Computed values

Zr6C5O in C2/m, (131) surface by PET-MAD, on structures that it relaxed and DFT didn't (remark: on (131), O next to Zr, H to C) -> dissociative adsorption energy of H<sub>2</sub>O with fragments on neighboring sites, relaxed and evaluated with a machine-learned potential -1.47 eV
orthorhombic tricopper germanide, (001) slab by PET-MAD, on structures that it relaxed and DFT didn't (remark: on (001), O next to Cu and Ge, H to Cu) -> dissociative adsorption energy of H<sub>2</sub>O with fragments on neighboring sites, relaxed and evaluated with a machine-learned potential -0.09 eV
Li2HfN2 in P-3m1, (0001) surface by PET-MAD, on structures that it relaxed and DFT didn't (remark: on (0001), O next to Li, H to N) -> dissociative adsorption energy of H<sub>2</sub>O with fragments on neighboring sites, relaxed and evaluated with a machine-learned potential -1.72 eV
GaPtZr<sub>4</sub> in I422, (211) slab by PET-MAD, on structures that it relaxed and DFT didn't (remark: on the ZrPt side of (211), O next to Zr, H to Pt and Zr) -> dissociative adsorption energy of H<sub>2</sub>O with fragments on neighboring sites, relaxed and evaluated with a machine-learned potential -3.35 eV
HfNTa<sub>2</sub> in P4/nmm, (001) slab by PET-MAD, on structures that it relaxed and DFT didn't (remark: on (001), O next to Hf, H to N) -> dissociative adsorption energy of H<sub>2</sub>O with fragments on neighboring sites, relaxed and evaluated with a machine-learned potential -0.93 eV
IrLiSn<sub>4</sub> in I4/mcm, (001) slab by PET-MAD, on structures that it relaxed and DFT didn't (remark: on (001), O next to Li and Sn, H to Sn) -> dissociative adsorption energy of H<sub>2</sub>O with fragments on neighboring sites, relaxed and evaluated with a machine-learned potential -0.49 eV
Cu<sub>4</sub>InMg in F-43m, (100) slab by PET-MAD, on structures that it relaxed and DFT didn't (remark: on (100), next to Cu and Mg) -> dissociative adsorption energy of H<sub>2</sub>O with fragments on neighboring sites, relaxed and evaluated with a machine-learned potential -1.57 eV